Calculated properties

Formula	Symmetry	System	Theory	Remark	Result
protonolysis reaction AlH(CH₃O)(CH₃)(g) + CH₃OH(g) → AlH(CH₃O)₂(g) + CH₄(g)	-	-	transition-state theory with Eckart tunneling on CCSD(T)//ωB97X-D3(BJ)	the same calculation in ωB97M-V missed its lab check on rates; overstated, as the saddle lies below the reactants	log10 of the rate constant in cm³ molecule⁻¹ s⁻¹ (100 °C, high-pressure limit) -13.4; log10 of the rate constant in cm³ molecule⁻¹ s⁻¹ (200 °C, high-pressure limit) -13.6; log10 of the rate constant in cm³ molecule⁻¹ s⁻¹ (300 °C, high-pressure limit) -13.7; log10 of the rate constant in cm³ molecule⁻¹ s⁻¹ (400 °C, high-pressure limit) -13.8
zircon (ZrSiO₄)	-	La-N pair (La_{Zr}–N_{O}), charge 0, spin 1, about Cs symmetry, nucleus: Si with 3 O at 1.58 to 1.60 Å and 1 N at 1.79 Å, 1.79 Å from the atom with the most spin	HSE	the ground state is unsure; the isotropic part lacks core polarization	isotropic ²⁹Si hyperfine coupling a 24.5 MHz; axial ²⁹Si hyperfine coupling b (A∥ = a + 2b) -0.35 MHz
amorphous ternary oxide containing indium and gallium in a mole ratio of 1 to 5	-	O atom (bonded to 1 In and 2 Ga at 1.81 to 2.20 Å), pristine, quenched model 6	r²SCAN	such values missed their lab check; a learned potential made the glass	quadrupole coupling C_Q of ¹⁷O 5.35 MHz; field-gradient asymmetry η 0.34
cubic diamond (C)	-	Be-vacancy pair (Be_{C}–V_{C}), charge -2, spin 1, about C3v symmetry, nucleus: Be with 3 C at 1.73 Å, part of the defect, 2.32 Å from the atom with the most spin	r2SCAN on HSE06 geometries	-	isotropic ⁹Be hyperfine coupling a 8.13 MHz; axial ⁹Be hyperfine coupling b (A∥ = a + 2b) -0.18 MHz; quadrupole coupling eQVzz/h of ⁹Be 1.09 MHz; net spin on the atom (in its Voronoi cell) -0.024 electrons
amorphous ternary oxide containing indium and zinc in a mole ratio of 5 to 1	-	O atom (bonded to 4 In at 2.13 to 2.40 Å) (the higher in coupling of 2 such), pristine, quenched model 5	r²SCAN	such values missed their lab check; a learned potential made the glass	quadrupole coupling C_Q of ¹⁷O 3.59 MHz; field-gradient asymmetry η 0.35
nitrogen substituting for oxygen near the interface of amorphous HfO₂ on amorphous In₃GaZn₂O₈	-	6.4 Å into the amorphous In3GaZn2O8 from interface 1, at a site bonded to 1 Ga + 2 In + 1 Zn, Fermi level at the VBM of amorphous In3GaZn2O8, against N2 molecules and O2 molecules	HISS	one site in one model; includes a wider rearrangement of the stack; not checked against measurements	formation energy (charge +3) -1.52 eV; formation energy (charge +2) 0.06 eV; formation energy (charge +1) 3.10 eV
(V_N + O) near the interface of polar-oriented Al₀.₂₅Ga₀.₇₅N with overlying Si₃N₄	-	3.9 Å inside Al₀.₂₅Ga₀.₇₅N from interface 1, where its (0001) metal face meets Si₃N₄	r²SCAN	one site in one model; shallow levels aren't counted	stable charge across the gap of Al0.25Ga0.75N 1 e
Si	-	S-N pair (S_{Si}–Nᵢ), charge 0, spin 1/2, about Cs symmetry, nucleus: Si with 1 N at 1.77 Å and 3 Si at 2.24 to 2.34 Å, 4.38 Å from the atom with the most spin	DD-PBE0 on HSE06 geometries	the cell is far too small for this state; the isotropic part lacks core polarization	isotropic ²⁹Si hyperfine coupling a -45.1 MHz; axial ²⁹Si hyperfine coupling b (A∥ = a + 2b) -1.00 MHz
gaseous Y(NH2)(OEt)2	-	name: amidodiethoxoyttrium	ωB97M-V without VV10//ωB97X-D3(BJ)	-	dipole moment 0.39 D
the reaction TiBr4* + SiCl3* → TiBr3* + SiBrCl3* on Si/Ti-terminated C54-TiSi2(131) (axes a < b < c)	-	-	r2SCAN+rVV10//rev-vdW-DF2	the same calculation in rev-vdW-DF2 missed its lab check; further bonds break past the saddle; the top lies below the separated reactants or products	activation barrier from the separately adsorbed reactants 0.46 eV
Na/Ta co-doped SrTiO₃ perovskite (1 Na replacing Sr and 1 Ta replacing Ti per 8 f.u.)	-	one quasirandom supercell, relaxed to zero stress, Cm, pseudocubic axes chosen so that a ≤ b ≤ c	LDA	not checked against measurements; its symmetry isn't settled; omits the quantum motion that keeps real SrTiO3 non-polar; includes local shifts around the defects	mean polar displacement of Ti along a 0.034 Å; mean polar displacement of Ti along b 0.046 Å; mean polar displacement of Ti along c 0.046 Å
rutile GeO2	P42/mnm	interstitial Fe, in the growth that favours it most, with chemical potentials relative to the elements of -0.22 eV for Fe	r2SCAN with HSE06 band edges	a lower state may be missing; not checked against measurements	formation energy with Fermi level in mid gap 2.51 eV